Computed values

single Cu adatom on one layer of pseudomorphic Co on Ru(0001); transition-state theory on RPBE with PBEsol's prefactor (remark: not checked against measurements; the program warned about an electronic state; the added element's arrangement is assumed); rate per path of hopping in the easiest direction (25 °C) 1.1e+11 s⁻¹
bare (111) face of copper, reaction AlMe2(OiPr) → AlMe2* + OiPr* (AlMe2(OiPr) = isopropoxodimethylaluminium), 0.88 nm² cell, gas at 10 Pa; transition-state theory on optB88-vdW//r²SCAN+rVV10 (remark: r2SCAN+rVV10 missed its lab check on sticking probabilities; the product can fall back, so it assumes a further step that takes 1 s; with estimated vibrations); log10 of the net rate per site in s⁻¹, ignoring competing reactions (150 °C) -9.2; log10 of the net rate per site in s⁻¹, ignoring competing reactions (250 °C) -9.5; log10 of the net rate per site in s⁻¹, ignoring competing reactions (350 °C) -10.3; log10 of the net rate per site in s⁻¹, ignoring competing reactions (450 °C) -10.9